Computed values

compound; symmetry; theory; excess of the least direct gap over the band gap by DD-r2SCANH [eV]
copper magnesium sulfide (Cu₂Mg₃S₄); P4₂/nmc; DD-r²SCANH with spin-orbit coupling; 0.00
hafnia; P4₂/nmc; DD-r²SCANH with spin-orbit coupling; 0.07
LiB₁₃C₂; Imma; DD-r²SCANH; 0.32
silica; R3̄m; DD-r²SCANH; 0.00
Cu2Mg11S12; R-3m; DD-r²SCANH with spin-orbit coupling; 0.30
BeB₁₂N₂; R3̄m; DD-r²SCANH; 0.01
B4C; P-1; DD-r²SCANH; 0.04